DFT results

formula, symmetry, method, result
BaRu2Cd, R-3m, PET-OMat-S (machine-learned potential), ΔH_f 0.33 eV/atom
TaGaSeCl4, C2, r2SCAN+rVV10, average volume per atom 26.2 Å³/atom